First-principles data

Crystal  Symmetry  Case  Functional  Work function [eV]
Hf2Co2Zn  Immm  (0 1 0)-oriented surface, 10.3 Å film  DFT-r2SCAN  4.1
VMo2  C2/m  (0 0 1)-oriented surface, 4.4 Å film  DFT (LDA)  5.0
Ba2Rh  P4_2/mnm  (0 0 1)-oriented surface, 11.4 Å film  DFT-HSE06  2.3
TaPt2Si3  -  (010) film, about 9 Å thick (on the ordered crystal's own axes), with Hf for the outermost Ta  DFT (LDA)  3.8